Task: estimate the r2SCAN+DMFT at 600 K with a fixed double counting result for Co₅GaMn₆ (Cmmm).
Answer: resistivity's change with a tenth of the assumed scattering rate 1 %, paramagnet's power factor at 600 K by DMFT 0.4 μW/(cm K²) and paramagnet's electronic thermal conductivity at 600 K by DMFT 10.7 W/(m K)

Task: estimate the r2SCAN+DMFT at 600 K with a fixed double counting result for BCo₂DyFe₂ (Cmm2).
Answer: resistivity's change with a tenth of the assumed scattering rate 3 %, paramagnet's power factor at 600 K by DMFT 0.0 μW/(cm K²) and paramagnet's electronic thermal conductivity at 600 K by DMFT 11.1 W/(m K)

Task: estimate the r2SCAN+DMFT at 600 K with a fixed double counting result for MnNi₄ (I4/m).
Answer: resistivity's change with a tenth of the assumed scattering rate 25 %, paramagnet's power factor at 600 K by DMFT 0.4 μW/(cm K²) and paramagnet's electronic thermal conductivity at 600 K by DMFT 24.7 W/(m K)

Q: What does r2SCAN+DMFT at 600 K with a fixed double counting give for Al₅Co₆Mn (Cmmm)?
A: The resistivity's change with a tenth of the assumed scattering rate is 42 % and the paramagnet's electronic thermal conductivity at 600 K by DMFT is 10.3 W/(m K).

Q: What does r2SCAN+DMFT at 600 K with a fixed double counting give for MnGe2 (I4/mcm)?
A: The resistivity's change with a tenth of the assumed scattering rate is 21 % and the paramagnet's electronic thermal conductivity at 600 K by DMFT is 14.0 W/(m K).

Q: What does r2SCAN+DMFT at 600 K with a fixed double counting give for BeFe₂ (I4/mcm)?
A: The resistivity's change with a tenth of the assumed scattering rate is 14 % and the paramagnet's electronic thermal conductivity at 600 K by DMFT is 14.4 W/(m K).

Task: estimate the r2SCAN+DMFT at 600 K with a fixed double counting result for Mn3FeAl4 (P4/mmm).
Answer: resistivity's change with a tenth of the assumed scattering rate 8 %, paramagnet's power factor at 600 K by DMFT 0.0 μW/(cm K²) and electrons' thermal conductivity at 600 K by DMFT 10.3 W/(m K)

Q: What does r2SCAN+DMFT at 600 K with a fixed double counting give for CoFeMn₆ (P4/mmm)?
A: The resistivity's change with a tenth of the assumed scattering rate is 7 %, the paramagnet's power factor at 600 K by DMFT is 0.0 μW/(cm K²) and the paramagnet's electronic thermal conductivity at 600 K by DMFT is 16.2 W/(m K).

Task: estimate the r2SCAN+DMFT at 600 K with a fixed double counting result for Fe₂Ga₃Mn (Cmmm).
Answer: resistivity's change with a tenth of the assumed scattering rate 5 %, paramagnet's power factor at 600 K by DMFT 0.0 μW/(cm K²) and electrons' thermal conductivity at 600 K by DMFT 8.9 W/(m K)

Q: What does r2SCAN+DMFT at 600 K with a fixed double counting give for Fe₅Ga₃ (Cmmm)?
A: The resistivity's change with a tenth of the assumed scattering rate is 4 %, the paramagnet's power factor at 600 K by DMFT is 0.0 μW/(cm K²) and the electrons' thermal conductivity at 600 K by DMFT is 9.9 W/(m K).

Task: estimate the r2SCAN+DMFT at 600 K with a fixed double counting result for CoFeSi (P3̄m1) (double counting: fixed, bands: r2scan, kelvin: 600).
Answer: resistivity's change with a tenth of the assumed scattering rate 10 %, paramagnet's power factor at 600 K by DMFT 4.9 μW/(cm K²) and paramagnet's electronic thermal conductivity at 600 K by DMFT 8.5 W/(m K)

Q: What does PBEsol+DMFT at 600 K give for AcMnO3 (Pm-3m) (double counting: following, bands: pbesol, kelvin: 600)?
A: The resistivity's change with a tenth of the assumed scattering rate is 5 %, the paramagnet's power factor at 600 K by DMFT is 0.0 μW/(cm K²) and the paramagnet's electronic thermal conductivity at 600 K by DMFT is 2.3 W/(m K).

Q: What does r2SCAN+DMFT at 600 K with a fixed double counting give for AlCoFe₂ (P4/nmm) (double counting: fixed, bands: r2scan, kelvin: 600)?
A: The resistivity's change with a tenth of the assumed scattering rate is 3 %, the paramagnet's power factor at 600 K by DMFT is 1.6 μW/(cm K²) and the paramagnet's electronic thermal conductivity at 600 K by DMFT is 7.9 W/(m K).

Q: What does r2SCAN+DMFT at 600 K with a fixed double counting give for half-Heusler CoSbV?
A: The resistivity's change with a tenth of the assumed scattering rate is 32 %, the paramagnet's power factor at 600 K by DMFT is 11.3 μW/(cm K²) and the paramagnet's electronic thermal conductivity at 600 K by DMFT is 4.8 W/(m K).

Task: estimate the r2SCAN+DMFT at 600 K with a fixed double counting result for MnAl3 (P63/mmc) (double counting: fixed, bands: r2scan, kelvin: 600).
Answer: resistivity's change with a tenth of the assumed scattering rate 21 % and paramagnet's electronic thermal conductivity at 600 K by DMFT 10.9 W/(m K)

Task: estimate the r2SCAN+DMFT at 600 K with a fixed double counting result for Al₅Mn₂₄ (I4̄3m).
Answer: resistivity's change with a tenth of the assumed scattering rate 1 % and paramagnet's electronic thermal conductivity at 600 K by DMFT 9.4 W/(m K)

Task: estimate the r2SCAN+DMFT at 600 K with a fixed double counting result for AlMnPt (P6₃/mmc).
Answer: resistivity's change with a tenth of the assumed scattering rate 4 % and paramagnet's power factor at 600 K by DMFT 2.4 μW/(cm K²)

Q: What does r2SCAN+DMFT at 600 K with a fixed double counting give for As₄Co₃Cr (Pm)?
A: The resistivity's change with a tenth of the assumed scattering rate is 20 %, the paramagnet's power factor at 600 K by DMFT is 0.8 μW/(cm K²) and the paramagnet's electronic thermal conductivity at 600 K by DMFT is 11.0 W/(m K).

Q: What does r2SCAN+DMFT at 600 K with a fixed double counting give for NbV2S (Cmcm)?
A: The resistivity's change with a tenth of the assumed scattering rate is 83 %.

Task: estimate the r2SCAN+DMFT at 600 K with a fixed double counting result for MnNiSi₂ (P2₁).
Answer: resistivity's change with a tenth of the assumed scattering rate 39 % and electrons' thermal conductivity at 600 K by DMFT 4.6 W/(m K)

Task: estimate the r2SCAN+DMFT at 600 K with a fixed double counting result for B2 FeCo (Pm-3m) (double counting: fixed, bands: r2scan, kelvin: 600).
Answer: resistivity's change with a tenth of the assumed scattering rate 9 %, paramagnet's power factor at 600 K by DMFT 0.2 μW/(cm K²) and paramagnet's electronic thermal conductivity at 600 K by DMFT 18.5 W/(m K)

Task: estimate the r2SCAN+DMFT at 600 K result for CuO₄Ru (Pnc2).
Answer: resistivity's change with a tenth of the assumed scattering rate 68 %

Task: estimate the r2SCAN+DMFT at 600 K with a fixed double counting result for GeMn₂Ni₅ (Pbam).
Answer: resistivity's change with a tenth of the assumed scattering rate 19 %, paramagnet's power factor at 600 K by DMFT 0.0 μW/(cm K²) and paramagnet's electronic thermal conductivity at 600 K by DMFT 11.7 W/(m K)

Q: What does r2SCAN+DMFT at 600 K with a fixed double counting give for Fe4Ni3 (P-1)?
A: The resistivity's change with a tenth of the assumed scattering rate is 6 %, the paramagnet's power factor at 600 K by DMFT is 0.0 μW/(cm K²) and the paramagnet's electronic thermal conductivity at 600 K by DMFT is 18.4 W/(m K).

Task: estimate the r2SCAN+DMFT at 600 K with a fixed double counting result for Hf₂Mn₃Si (P6₃/mmc).
Answer: resistivity's change with a tenth of the assumed scattering rate 41 % and paramagnet's electronic thermal conductivity at 600 K by DMFT 15.7 W/(m K)

Task: estimate the r2SCAN+DMFT at 600 K with a fixed double counting result for MnPtZn2 (Fm-3m) (double counting: fixed, bands: r2scan, kelvin: 600).
Answer: resistivity's change with a tenth of the assumed scattering rate 1 %, paramagnet's power factor at 600 K by DMFT 0.1 μW/(cm K²) and paramagnet's electronic thermal conductivity at 600 K by DMFT 9.1 W/(m K)

Q: What does r2SCAN+DMFT at 600 K with a fixed double counting give for VFe4Co (P4/mmm)?
A: The resistivity's change with a tenth of the assumed scattering rate is 7 %, the paramagnet's power factor at 600 K by DMFT is 0.5 μW/(cm K²) and the paramagnet's electronic thermal conductivity at 600 K by DMFT is 14.7 W/(m K).

Task: estimate the r2SCAN+DMFT at 600 K with a fixed double counting result for B₄Co₄ThY (P4/mmm).
Answer: resistivity's change with a tenth of the assumed scattering rate 89 %

Task: estimate the r2SCAN+DMFT at 600 K with a fixed double counting result for DyIr₂Zr₃ (Pmc2₁).
Answer: resistivity's change with a tenth of the assumed scattering rate 87 %

Q: What does r2SCAN+DMFT at 600 K with J = 0.4 eV and a fixed double counting give for Co₃Fe₃Si₂ (R3m) (j: 0.4, double counting: fixed, bands: r2scan, kelvin: 600)?
A: The resistivity's change with a tenth of the assumed scattering rate is 13 % and the paramagnet's electronic thermal conductivity at 600 K by DMFT is 12.1 W/(m K).

Q: What does r2SCAN+DMFT at 600 K with a fixed double counting give for MgZn2-type Mn₂Th?
A: The resistivity's change with a tenth of the assumed scattering rate is 3 %, the paramagnet's power factor at 600 K by DMFT is 0.3 μW/(cm K²) and the paramagnet's electronic thermal conductivity at 600 K by DMFT is 11.5 W/(m K).

Task: estimate the r2SCAN+DMFT at 600 K with J = 0.3 eV and a fixed double counting result for Co₃Fe₂Ge (P3̄m1) (j: 0.3, double counting: fixed, bands: r2scan, kelvin: 600).
Answer: resistivity's change with a tenth of the assumed scattering rate 29 % and paramagnet's electronic thermal conductivity at 600 K by DMFT 20.4 W/(m K)